Simulation summary

Q: What does HSEsol give for ScAgCd2 (Fm-3m) (+1.6% biaxial strain in the (111) plane)?
A: The lowest Γ-point phonon frequency excluding acoustic modes (imaginary reported as negative) is 97.43 cm^-1.

Q: What does DFT-PBEsol give for YScAl2N4 (C2/m) (+1.2% biaxial strain in the (010) plane) (remark: without LO-TO splitting)?
A: The highest-frequency Γ mode without LO–TO splitting is 655 cm^-1.

Q: What does DFT-PBEsol give for the strontium calcium selenide SrCa2Se3 (P-3m1)?
A: The elastic stiffness constant C13 is 32.99 GPa, the elastic stiffness constant C33 is 83.31 GPa, the elastic stiffness constant C44 is 40.34 GPa, the Poisson's ratio (Hill) is 0.232, the vL (polycrystal) is 4.712 km s⁻¹ and the polycrystalline transverse sound velocity is 2.784 km s⁻¹.

Q: What does DFT-r2SCAN give for In4Al3As2Sb5 (R3m) (+3% uniaxial strain along [0001], other dimensions held)?
A: The energy relative to the unstrained structure is 8.520 meV atom⁻¹ and the uniaxial stress (tension positive) is 2.887 GPa.